Calculated properties

Pb7SbS8 (Cm, monoclinic), dopants on nearby sites
functional: DFT-PBEsol
shortest distance between the two Sb atoms: 4.229 Å